Al1 Ga1 In1 O6 Sc1 (R3)
functional: WC
remark: doubtful: it includes the strain energy of another functional's geometry
enthalpy of mixing ΔH_mix from the R-3 end members In2GaAlO6 and Sc2GaAlO6: 7.000 meV per atom